1. teepleite (Na2H4BO4Cl), fluorine substituting for chlorine, 1 in 4: DFT-LDA (remark: doubtful: it includes the strain energy of another functional's geometry) energy of substitution -1.5 eV